PBEsol predicts that a two-dimensional (2D) nanosheet of tungsten(IV) selenide has a WF of 4.90 eV. PBEsol predicts that a two-dimensional (2D) nanosheet of iron diiodide (under an in-plane biaxial strain of +1%) (remark: not the ground state) has a WF of 4.88 eV. PBE predicts that a two-dimensional (2D) nanosheet of SnNb₃Se₂S₆ has a WF of 5.42 eV. PBE predicts that a two-dimensional (2D) nanosheet of copper monoxide (lattice parameters set to SnO values) has a WF of 4.91 eV. LDA gives a sheet of As (+1% biaxial strain in its plane) (remark: doubtful) a WF of 4.19 eV. PBE gives a sheet of TaWS2Se2 (+1.6% uniaxial strain in its plane, at right angles to a shortest lattice vector, other dimensions held) (remark: doubtful) a WF of 5.55 eV. PBEsol predicts that a two-dimensional (2D) nanosheet of LaLuTe₆ (under an in-plane biaxial strain of +2.4%) has a WF of 5.11 eV. PBE gives a two-dimensional (2D) nanosheet of tantalum disulphide a WF of 5.14 eV. r²SCAN gives a two-dimensional (2D) nanosheet of FeMnP₂Se₆ (remark: doubtful) a WF of 5.10 eV. r²SCAN predicts that a two-dimensional (2D) nanosheet of Mn₂PBiS₆ (remark: doubtful) has a WF of 5.52 eV. PBE gives a two-dimensional (2D) nanosheet of SnGeSc₄Te₈ (remark: doubtful) a WF of 5.12 eV. PBEsol predicts that a two-dimensional (2D) nanosheet of SnNbS₄ (+1.5% in-plane uniaxial strain perpendicular to the shortest lattice vector) has a WF of 5.72 eV. r²SCAN predicts that a two-dimensional (2D) nanosheet of MoTaSe₃Te (under an in-plane biaxial strain of -2%) (remark: doubtful) has a WF of 5.50 eV. LDA gives a two-dimensional (2D) nanosheet of cerium tritelluride (under an in-plane biaxial strain of +2%) a WF of 4.99 eV. PBE gives a two-dimensional (2D) nanosheet of moly disulfide (lattice parameters set to VS₂ values) a WF of 5.08 eV. AM05 predicts that a two-dimensional (2D) nanosheet of SnHfS₂Se₂ has a WF of 5.80 eV.